GeTi2 (101) surface (I4/mcm)
functional: r²SCAN
surface energy: 1.95 J/m²

Bi11F36Sn (001) surface (C2)
functional: r²SCAN
remark: perhaps lowered by a distortion
surface energy: 0.38 J/m²